| formula | space group | theory | result |
|---|---|---|---|
| SbO2F | Cc | DFT-LDA | atomic volume 12.1 A^3/atom |
| Ta2Ir | I4/mmm | optPBE-vdW | ΔE_f -0.34 eV atom⁻¹ |